## V_O near the HfSiO4/Si(001) interface, interface no. 2, lower (001) face of Si/amorphous HfSiO4, 2.9 Å from the interface into the HfSiO4, site coordinated by 3 Hf
HSE06 hybrid DFT results
remark: one site in one model; a metastable level; includes a wider rearrangement of the stack; the carrier is trapped on other atoms nearby; not converged with the cell's size; a lower structure may be missing; this method missed its lab check; includes rebonding
mass-weighted displacement ΔQ between the charge states (+2/+1): 9.2 amu^½ Å